First-principles data

- decomposition of CH₃CH(CH₃)NH* into CH₃CH(CH₃)N* and H* over Ni/Si-terminated NiSi(010) (lattice constants ordered b < a < c): rev-vdW-DF2 r(N···H) of the scissile bond in the transition structure 1.54 Å, imaginary frequency of the transition state (magnitude, rigid slab) 1122 1/cm, net Bader charge on the adsorbate in the activated complex -1.18 e, ΔE_ZPE‡ for the forward reaction -0.22 eV
- N₂H₄* dissociation to NH₂NH* + H* on CO/Mo(110) with 7.1 CO species/nm², 1.12 nm² of surface per periodic cell: rev-vdW-DF2 r(N···H) of the scissile bond in the transition structure 1.46 Å, imaginary frequency of the transition state (magnitude, rigid slab) 1319 1/cm, net Bader charge on the adsorbate in the activated complex -0.22 e, ΔE_ZPE‡ for the forward reaction -0.24 eV
- the reaction NH3* + O* → NH2* + OH* on Mo/Si-terminated tetragonal MoSi2(110): rev-vdW-DF2 r(N···H) of the scissile bond in the transition structure 1.31 Å, length of the forming H-O bond in the transition state 1.19 Å, imaginary frequency of the transition state (magnitude, rigid slab) 804 1/cm, net Bader charge on the adsorbate in the activated complex -1.50 e, ΔE_ZPE‡ for the forward reaction -0.11 eV
- the reaction Hf(MeCp)(NH)* → Hf(MeCp)N* + H* on Hf/N-terminated HfN(100): rev-vdW-DF2 (remark: the barrier may be too low, as DFT didn't follow the whole path) r(N···H) of the scissile bond in the transition structure 1.46 Å, imaginary frequency of the transition state (magnitude, rigid slab) 1261 1/cm, net Bader charge on the adsorbate in the activated complex -0.65 e, ΔE_ZPE‡ for the forward reaction -0.11 eV